First-principles data

Formula  Space group  Case  Functional  Remark  Result
Co3PtAl4  P4/mmm  Zn substituting for Al, 1 in 16  r2SCAN meta-GGA  -  mean density of states in a window of roughly ±0.4 eV centred on EF 0.453 states/eV per atom
Sc4CNO2  I4/mmm  Bi(Sc) (next to 1 C, 1 N and 4 O), 1/16 substitution  DFT-LDA  -  mean density of states in a window of roughly ±0.4 eV centred on EF 0.247 states/eV per atom
ordered Mg0.5Cd0.5Te  Cm  (010) facet, slab thickness = 4.6 Å  DFT (PBEsol)  -  IP 5.7 eV
InAgY4  P4/mmm  (110) facet, slab thickness = 5.0 Å  HSE06 hybrid DFT  -  calculated energy band gap 0.0 eV
Au2BaP4  Fddd  Sb(P), 1/16 substitution  vdW-DF2  doubtful: it includes the strain energy of another functional's geometry  energy of substitution 0.5 eV
Ta3C2  R-3c  -  r2SCAN meta-GGA  -  calculated energy band gap 0.0 eV
Al3In2P3Sb2  R3m  -  DFT (PBEsol)  -  minimum optical phonon frequency ω_min at the Γ point (imaginary modes negative) 29.78 cm-1
Mn3NbTi2  P4/mmm  -  DFT (PBEsol)  -  average volume per atom 13 Å^3/atom
Ir2Ba  P4_332  Cu(Ir), 1/16 substitution  HSE06 hybrid DFT  -  mean density of states in a window of roughly ±0.4 eV centred on EF 0.451 states/eV per atom
Mg3Zn2In  P4/mmm  (110) surface, 9.2 Å film  PBEsol+D3  -  work function 3.8 eV
Ta2Co2AlSb  I-42d  neutral Al vacancy, 24-atom cell  HSE06 hybrid DFT  -  calculated largest eigenvalue gap in the neighborhood of the Fermi level 0.478 eV; calculated E_gap (HOMO-LUMO) 0.000 eV
GaNiRhMn  F-43m  -  DFT (PBEsol)  -  magnetic moment 1.1 Bohr magnetons per atom
InGa3Te2Se2  R3m  neutral In vacancy, 32-atom cell, from the pure elements  r²SCAN+D3(BJ)-ATM  -  energy of formation 2.4 eV
Pb7S5SeTe  Imm2  neutral V(Pb) (site 2 of 7), 28-site supercell  r2SCAN meta-GGA  -  mean outward NN displacement Δr around the defect 0.112 Å; displacement d_max of the most displaced host atom 0.520 Å
Y6SiTe3S2  C2/m  neutral Si(Te) (site 2 of 2), 36-atom supercell, elemental reference states  DFT (PBEsol)  -  energy of formation 1.5 eV
Ga3InP3Sb  P3m1  (11-20) facet, slab thickness = 6.0 Å  mBEEF  -  conduction band minimum below the vacuum level 4.5 eV
AgZr4  I4/mmm  Cd(Ag), 1/5 substitution  OFR2  doubtful: it includes the strain energy of another functional's geometry  energy of substitution 0.0 eV
MgBaPF  P4/nmm  (101) facet, slab thickness = 7.8 Å  HSE06 hybrid DFT  -  calculated smallest valence-to-conduction band gap at the same k-point 2.292 eV
InZnCo2Ir2Ti2  P-4m2  Li(Zn), 1/4 substitution  DFT (PBEsol)  -  mean density of states in a window of roughly ±0.4 eV centred on EF 0.494 states/eV per atom; spin polarization near the Fermi level 25.89 %; total magnetization of the cell 3.086 μ_B; maximum atom-resolved spin moment 0.478 μ_B
Sn2SrTe3  Immm  (100) facet, slab thickness = 9.1 Å  HSE06 hybrid DFT  -  conduction band minimum below the vacuum level 3.0 eV
Pt3TiS3Se5  Cm  -  rev-vdW-DF2  -  mean density of states in a window of roughly ±0.4 eV centred on EF 0.204 states/eV per atom
Al2OSe2  Imm2  -  DFT (PBEsol)  -  average volume per atom 22 Å^3/atom
PdSiS3  C2/m  Fe substituting for Pd, 1 in 6  HSE06 hybrid DFT  -  calculated largest eigenvalue gap in the neighborhood of the Fermi level 1.978 eV; calculated E_gap (HOMO-LUMO) 1.978 eV; total magnetization of the cell 4 μ_B; maximum atom-resolved spin moment 3.558 μ_B
HfTiNbSi6  Imm2  (110) surface, 9.1 Å film  HSE06 hybrid DFT  doubtful: it includes the strain energy of another functional's geometry  surface energy γ 1.6 J/m²